First-principles data

PBEsol on HSE06 geometries gives Tc on the Zr site in m-ZrO2 (charge 0, spin 3/2, about C1 symmetry, nucleus: Zr with 7 O at 2.06 to 2.29 Å, 3.36 Å from the atom with the most spin) (remark: hardly checked against measurements for such a metal; the isotropic part lacks core polarization) an axial ⁹¹Zr hyperfine coupling b (A∥ = a + 2b) of -0.56 MHz.